Computed values

[r²SCAN] La5Sc2Mg (I4mm): reflectance (450 nm) = 69 %, reflectance (550 nm) = 69 %, reflectance (633 nm) = 71 %, reflectance (650 nm) = 71 %
[r²SCAN] tetragonal GaPdNb2 (P4/mmm, No. 123): reflectance (450 nm) = 54 %, reflectance (550 nm) = 56 %, reflectance (633 nm) = 64 %, reflectance (650 nm) = 65 %
[r²SCAN+rVV10] monoclinic La6Si2AsTe3 (C2/m, No. 12): reflectance (450 nm) = 34 %, reflectance (550 nm) = 32 %, reflectance (633 nm) = 28 %, reflectance (650 nm) = 28 %
[r²SCAN] Fe2NiPt3 (P4/mmm): reflectance (450 nm) = 65 %, reflectance (550 nm) = 62 %, reflectance (633 nm) = 62 %, reflectance (650 nm) = 62 %